[PBEsol] orthorhombic lead silicide PbSi3 (No. 42) (remark: without LO-TO splitting): maximum zone-center phonon frequency (no LO-TO splitting) = 460 1/cm
[LDA] orthorhombic strontium magnesium selenide Sr2MgSe3 (No. 71) (remark: doubtful: it includes the strain energy of another functional's geometry): formation enthalpy = -1.77 eV atom⁻¹
[r²SCAN] rhombohedral lead tin sulfide PbSn4S5 (No. 166): mean atomic volume = 25.0 Å³/atom
[LDA] rhombohedral yttrium gold silicide Y2Au3Si (No. 166): calculated energy band gap = 0.00 eV
[HSE06+BSE] monoclinic Al2Si2O7 (No. 12): refractive index at 589 nm including excitonic effects = 1.753 [expt.: Al2Si2O7 (high-pressure phase): refractive index 1.757 (at 589 nm, mean index, synthesised above about 100 kbar, possible OH content)]
[PBEsol+D3(BJ)-ATM] L10 VPt, +2% strain applied along the [001] axis (remark: without LO-TO splitting): maximum zone-center phonon frequency (no LO-TO splitting) = 231 1/cm
[r2SCAN+rVV10] monoclinic lead bromide PbBr3 (No. 12), +3.38% [100]/[010] shear strain: average nearest-neighbor distance = 2.860 Å, shortest Pb–neighbor distance in the first coordination shell = 2.978 Å, maximum distance from Pb to its first-shell neighbors = 3.237 Å
[PBEsol] monoclinic MgZnSi2As4 (No. 7): K0 = 68 GPa
[PBEsol] LaPtSbO6 (P312): total (electronic + ionic) dielectric constant = 13.9
[PBEsol] cubic titanium rhodium arsenide TiRhAs (No. 216): total (electronic + ionic) dielectric constant = 26.2
[HSE06] orthorhombic PbGe5C2 (No. 25): mean density of states in a window of roughly ±0.4 eV centred on EF = 0.042 states/eV per atom
[M06-SX] rhombohedral scandium calcium bismuth oxide ScCa2BiO6 (No. 146), +2.25% [0001]/[11-20] shear strain: calculated energy band gap = 4.40 eV